First-principles data

We ran scalar-relativistic Hartree-Fock on the isolated neutral Sc–Cs diatomic system (ΔE = E_pair − ΣE_atom, lowest electronic state identified) (remark: not checked against measurements) and found that its pair interaction energy at an interatomic distance of 0.25 Å is 11606.2 eV, its pair interaction energy at an interatomic distance of 0.3 Å is 7472.0 eV, its pair interaction energy at an interatomic distance of 0.35 Å is 5054.4 eV, its pair interaction energy at an interatomic distance of 0.4 Å is 3568.1 eV, its pair interaction energy at an interatomic distance of 0.45 Å is 2608.7 eV and its pair interaction energy at an interatomic distance of 0.5 Å is 1937.8 eV.

We ran ωB97M-V//ωB97X-D3(BJ) on Br atom loss from gas-phase PBr2⁻ to give PBr⁻ (remark: not checked against measurements) and found that its dissociation energy at 0 K is 3.20 eV.

We ran r2SCAN+rVV10 on the reaction O-H* + Hf(OiPr)4 → O-Hf(OiPr)3* + iPrOH (Hf(OiPr)4 = tetraisopropoxohafnium) on OH-covered Cu2O(100) (5.6 bridging OH per nm²), a model for native Cu oxide (surface cell area 1.43 nm²) (remark: not checked against measurements) and found that its adsorbed-product state energy with respect to the isolated reactants is -1.96 eV, its overall reaction energy, separated reactants to separated products is -1.16 eV and its desorption energy of the gaseous by-product is 0.80 eV.

We ran PBE0-D3(BJ)//ωB97X-D3(BJ) on the gas-phase dissociative electron attachment e⁻ + HfCpBr3 → HfCpBr2 + Br⁻ (remark: not checked against measurements) and found that its reaction threshold energy from thermochemistry at 0 K is 1.06 eV.